Formula	Case	Method	Remark	Result
amorphous InGaZnO4	Ga atom (bonded to 4 O at 1.81 to 1.91 Å), defect-free, melt-quenched sample 1	r2SCAN with semicore states	such values missed their lab check; a learned potential made the glass	quadrupole coupling C_Q of ⁷¹Ga 13.9 MHz
amorphous In-Ga-Zn oxide (In:Ga:Zn = 1:3:2)	Ga atom (bonded to 4 O; 3.69 Å from the defect) at an O vacancy (charge 0; the missing O was bonded to 2 In and 1 Ga; nearest metals In at 1.6 Å, Ga at 1.9 Å, In at 2.0 Å, Ga at 3.2 Å and Ga at 3.2 Å)	r²SCAN	such values missed their lab check; a learned potential made the glass	quadrupole coupling C_Q of ⁷¹Ga -16.3 MHz; field-gradient asymmetry η 0.84
non-crystalline In–Ga–Zn oxide with [In]:[Ga]:[Zn] = 2:3:1	Ga atom (bonded to 4 O at 1.79 to 1.90 Å), defect-free, melt-quenched sample 2	LAK on r2SCAN geometries	such values missed their lab check; a learned potential made the glass	quadrupole coupling C_Q of ⁷¹Ga 22.1 MHz
amorphous In-Ga-Zn oxide (In:Ga:Zn = 3:1:1)	Ga atom (bonded to 4 O; 3.44 Å from the defect) at an O vacancy holding one H (charge +1; as H on metal; the missing O was bonded to 2 In and 2 Zn; nearest metals Zn at 1.8 Å, In at 2.2 Å, Zn at 2.6 Å, In at 3.1 Å and Ga at 3.1 Å)	LAK on r2SCAN geometries	such values missed their lab check; a learned potential made the glass	quadrupole coupling C_Q of ⁷¹Ga 9.7 MHz
amorphous Ga2O3	Ga atom (bonded to 4 O; 2.76 Å from the defect) at an O vacancy holding one H (charge -1; as H on metal; the missing O was bonded to 3 Ga; nearest metals Ga at 1.7 Å, Ga at 1.9 Å, Ga at 2.3 Å, Ga at 3.4 Å and Ga at 3.6 Å)	HSE06 on r2SCAN geometries	such values missed their lab check; a learned potential made the glass; metals trap two of the electrons, and in HSE06 such forms are almost never as stable as charge +1	quadrupole coupling C_Q of ⁷¹Ga 21.5 MHz
amorphous In-Ga oxide (In:Ga = 1:1)	Ga atom (bonded to 4 O at 1.84 to 1.85 Å), defect-free, quenched sample 4	LAK on r2SCAN geometries	such values missed their lab check; a learned potential made the glass	quadrupole coupling C_Q of ⁷¹Ga -9.4 MHz
amorphous In-Ga-Zn oxide (In:Ga:Zn = 2:1:1)	Ga atom (bonded to 4 O; 2.71 Å from the defect) at interstitial H (charge +1; as a hydroxyl; nearest metals Zn at 2.4 Å, In at 2.6 Å, Zn at 2.6 Å, Ga at 2.7 Å and In at 2.8 Å)	r²SCAN	such values missed their lab check; a learned potential made the glass; includes a lasting rearrangement of the glass; the sign means little, as η is near 1	quadrupole coupling C_Q of ⁷¹Ga -9.6 MHz; field-gradient asymmetry η 0.95